DFT results

When ordered Hf0.5Zr3.5PtCu (space group Cm, #8) is calculated with GAM (remark: doubtful: it includes the strain energy of another functional's geometry), the enthalpy of mixing ΔH_mix from the Cmmm end members Hf4PtCu and Zr4PtCu is 2.037 meV atom⁻¹.